Computed values

ScGeTe₃, Se dopant on a Te site (next to 3 Ge and 3 Sc) in a sheet, site fraction 1/12 | DFT-r2SCAN | unit-cell edge length a: 3.963 Å | cell parameter along the b axis: 7.298 Å | out-of-plane distance between the outermost atoms: 7.006 Å | ⟨d⟩ from the doped site to its 6 NNs: 3.059 Å | relative change in area per atom: -0.362 %
3C-SiC (space group F-43m), W substituting for Si, 1 in 27 | DFT-r2SCAN | unit-cell edge length a: 4.377 Å | ⟨d⟩ from the doped site to its 4 NNs: 2.021 Å | relative change in mean atomic volume: 1.438 %